HSE run on rhombohedral BaTiO3 [R3m], C on O's site (remark: this charge state isn't settled) finished: shortest C–Ti bond length, q = -2 = 1.87 Å, C off-site displacement, q = -2 = 0.08 Å